Computed values

GeTe [Cmc2$_{1}$, no. 36], on the lattice of SiTe by r²SCAN+rVV10 => mean nearest-neighbour distance 2.525 Å, mean bond length between the Ge site and its 4 nearest neighbours 2.525 Å
In$_{2}$AlP$_{2}$Sb [Cm, no. 8], on the lattice of In2AlP2As by DFT-r2SCAN => mean nearest-neighbour distance 2.432 Å, mean bond length between the Sb site and its 4 nearest neighbours 2.689 Å
trigonal Se [P3121], +1.6% biaxial strain in the (11-20) plane, other dimensions held by r²SCAN+D3(BJ) => mean nearest-neighbour distance 2.388 Å, smallest first-neighbour distance of selenium 2.387 Å, maximum first-shell bond length around selenium 2.389 Å
CsKSe [P4$_{2}$/mmc, no. 131], on the lattice of CsKS by DFT-HSE06 => mean nearest-neighbour distance 3.404 Å, mean bond length between the Se site and its 8 nearest neighbours 3.404 Å
MgCd3Te4 [Pmm2], +2.4% shear strain between [001] and [010] by DFT-HSE06 => mean nearest-neighbour distance 2.816 Å, smallest first-neighbour distance of tellurium 2.791 Å, maximum first-shell bond length around tellurium 2.852 Å
NbMoN [P4/nmm], +2% biaxial strain in the (001) plane, other dimensions held by DFT-r2SCAN => mean nearest-neighbour distance 2.182 Å, smallest first-neighbour distance of nitrogen 2.150 Å, maximum first-shell bond length around nitrogen 2.283 Å
PtAu$_{2}$Zn [P4/mmm, no. 123], on the lattice of NiAu2Zn by DFT-r2SCAN => mean nearest-neighbour distance 2.723 Å, mean bond length between the Pt site and its 12 nearest neighbours 2.749 Å
Sc$_{3}$BiSeTe$_{5}$ [Cm, no. 8], +2% biaxial strain in the (100) plane, other dimensions held by r²SCAN+rVV10 => mean nearest-neighbour distance 2.889 Å, smallest first-neighbour distance of selenium 2.869 Å, maximum first-shell bond length around selenium 3.378 Å
InSb [I4/m], on the lattice of InBi by DFT-PBEsol => mean nearest-neighbour distance 3.082 Å, mean bond length between the Sb site and its 8 nearest neighbours 3.333 Å
wurtzite CdS [P6$_{3}$mc, no. 186], -2.25% uniaxial strain along [1-100], other dimensions held by DFT-HSE06 => mean nearest-neighbour distance 2.526 Å, smallest first-neighbour distance of sulfur 2.526 Å, maximum first-shell bond length around sulfur 2.536 Å
Pd3Sn [Pmmn], on the lattice of Cu3Sn by DFT-r2SCAN => mean nearest-neighbour distance 2.647 Å, mean bond length between the Pd site and its 12 nearest neighbours 2.709 Å
Ti6N [P-31m], +1.5% biaxial strain in the (0001) plane, other dimensions held by DFT-r2SCAN => mean nearest-neighbour distance 2.086 Å, smallest first-neighbour distance of titanium 2.086 Å, maximum first-shell bond length around titanium 2.086 Å